Crystal; Symmetry; Case; Theory; Remark; Result
rock-salt magnesium oxide; -; Ag_i; r2SCAN meta-GGA; -; "net atomic charge of Ag from Bader analysis, defect charge state +3 0.83 e; net atomic charge of Ag from Bader analysis, defect charge state +2 0.59 e; net atomic charge of Ag from Bader analysis, defect charge state +1 0.23 e; net atomic charge of Ag from Bader analysis, defect charge state 0 -0.19 e; net atomic charge of Ag from Bader analysis, defect charge state -1 -0.60 e"
4H-silicon carbide; P63mc, No. 186; Ag_Si, on the 2b site with 4 C neighbours at a mean 1.89 Å; r2SCAN meta-GGA; this charge state isn't settled; "net atomic charge of Ag from Bader analysis, defect charge state +2 0.52 e; net atomic charge of Ag from Bader analysis, defect charge state +1 0.48 e"
ordered In0.125Al0.875N; Cm, No. 8; Ag_Al, an ordered alloy, on the 2a site with 4 N neighbours at a mean 1.91 Å; r2SCAN meta-GGA; this charge state isn't settled; "net atomic charge of Ag from Bader analysis, defect charge state +1 0.73 e; net atomic charge of Ag from Bader analysis, defect charge state 0 0.65 e"
wurtzite zinc oxide; P63mc, No. 186; Ag_Zn; r2SCAN meta-GGA; this charge state isn't settled; net atomic charge of Ag from Bader analysis, defect charge state +1 0.88 e
zirconia; Pca21, No. 29; Ag_Zr; r2SCAN meta-GGA; -; "net atomic charge of Ag from Bader analysis, defect charge state +1 1.47 e; net atomic charge of Ag from Bader analysis, defect charge state 0 1.35 e; net atomic charge of Ag from Bader analysis, defect charge state -1 1.24 e; net atomic charge of Ag from Bader analysis, defect charge state -2 1.04 e; net atomic charge of Ag from Bader analysis, defect charge state -3 0.70 e"
hexagonal gallium nitride; -; Ag_i; r2SCAN meta-GGA; -; net atomic charge of Ag from Bader analysis, defect charge state +1 0.35 e
cubic yttrium oxide; -; Ag_i; r2SCAN meta-GGA; the guest may have taken a host atom's site; net atomic charge of Ag from Bader analysis, defect charge state -1 -0.56 e